Task: estimate the r2SCAN result for a (100) slab of Co4Pt3 (I4/mmm) (4.0 Å thick layer).
Answer: electron work function 4.62 eV

Q: What does r2SCAN give for a (010) slab of Ba2Cu2HfS5 (C2/m) (5.8 Å thick layer)?
A: The electron work function is 3.97 eV.

Q: What does r2SCAN+SOC give for the (10-10) surface of Mg3La3PdAu2 (P-62m) (20.1 Å film)?
A: The electron work function is 2.85 eV.

Task: estimate the r2SCAN result for the (11-20) surface of Sr2NiCuP2 (P-6m2) (7.9 Å film).
Answer: electron work function 3.25 eV

Task: estimate the SOGGA result for a (001)-oriented film of Pt6Cu5Sb (≈12-Å-thick layer, indices in the ordered crystal's lattice basis).
Answer: electron work function 5.13 eV

Q: What does PBEsol give for a (11-20) slab of NiCuAl2 (R3m) (4.1 Å thick layer)?
A: The electron work function is 4.35 eV.

Task: estimate the optB88-vdW result for the (001) surface of YRh4Ge2 (P42/mnm) (9.6 Å film).
Answer: electron work function 4.59 eV

Task: estimate the LDA result for a (100) slab of Mg2Ga2Al3 (C2/m) (4.7 Å thick layer).
Answer: electron work function 4.22 eV

Task: estimate the SCAN+rVV10 result for the (100) surface of ZrIn2Al (I4/mmm) (4.1 Å film).
Answer: electron work function 4.08 eV

Q: What does PBEsol give for a (110) slab of Ta5W3 (P4/mmm) (4.6 Å thick layer)?
A: The electron work function is 4.68 eV.

Q: What does PBEsol give for a (110) slab of HfPdCuIn (F-43m) (13.6 Å thick layer)?
A: The electron work function is 4.30 eV.

Q: What does r2SCAN give for a (100) slab of Hf2Nb2CN2 (Imm2) (6.6 Å thick layer)?
A: The electron work function is 2.97 eV.

Task: estimate the HISS result for a (110) slab of half-Heusler TiNiSb (6.2 Å thick layer).
Answer: electron work function 4.32 eV

Task: estimate the HSE03+SOC result for a (110) slab of NiSbAs (Pmn2_1) (8.9 Å thick layer).
Answer: electron work function 4.74 eV

Task: estimate the LDA result for a (11-20)-oriented film of Rb2K2BeAs2 (≈8-Å-thick layer, indices in the ordered crystal's lattice basis).
Answer: electron work function 2.87 eV

Q: What does r2SCAN give for a (100) slab of SrPtAuAl5 (Imm2) (6.2 Å thick layer)?
A: The electron work function is 3.98 eV.

Task: estimate the PBEsol result for a (010)-oriented film of Y2Ni2Sn (about 11 Å thick, with gold in place of the outermost nickel).
Answer: electron work function 4.21 eV

Task: estimate the r2SCAN result for a (100) slab of Ba3AuAg3 (C2/m) (11.2 Å thick layer).
Answer: electron work function 2.39 eV

Task: estimate the HISS result for a (10-11)-oriented film of yttrium disilicide (about 8 Å thick, with gallium in place of the outermost silicon).
Answer: electron work function 4.18 eV

Task: estimate the HSE06 result for a (100) slab of MgPt2Si2 (C2/m) (9.9 Å thick layer).
Answer: electron work function 4.29 eV

Task: estimate the r2SCAN+rVV10 result for a (110) slab of Co2PdAl3 (P4/mmm) (7.9 Å thick layer).
Answer: electron work function 4.97 eV

Task: estimate the PBEsol result for a (11-20) slab of SrLaPd2As2 (P-3m1) (6.5 Å thick layer).
Answer: electron work function 3.88 eV

Task: estimate the optB88-vdW result for a (110) slab of HfZr4Zn5 (P4/mmm) (4.6 Å thick layer).
Answer: electron work function 4.17 eV

Task: estimate the PBEsol+SOC result for a (100) slab of Ni2MnGa (I4/mmm) (3.7 Å thick layer).
Answer: electron work function 4.38 eV

Task: estimate the PBEsol result for a (001) slab of perovskite InCrO3 (5.2 Å thick layer) (remark: not the ground state).
Answer: electron work function 4.57 eV

Task: estimate the PBEsol result for a (0001) slab of Ti4In3 (P6_3/m) (11.8 Å thick layer).
Answer: electron work function 4.36 eV

Task: estimate the LDA result for the (10-10) surface of CaMg3 (P63/mmc) (11.7 Å film).
Answer: electron work function 3.07 eV

Q: What does PBEsol give for the (10-11) surface of IrCo (R-3m) (4.5 Å film)?
A: The electron work function is 5.28 eV.

Task: estimate the PBEsol result for a (100) slab of ZrPt7Si2 (I4/mmm) (6.0 Å thick layer).
Answer: electron work function 5.11 eV

Q: What does r2SCAN give for the (100) surface of Y5TeSe5 (C2/m) (12.2 Å film)?
A: The electron work function is 3.16 eV.

Q: What does optB88-vdW give for a sheet of TiSnSSe3 (Cm) (2 layers)?
A: The electron work function is 5.99 eV.

Q: What does r2SCAN+SOC give for a (100) slab of Rh2Pd (I4/mmm) (8.1 Å thick layer)?
A: The electron work function is 4.61 eV.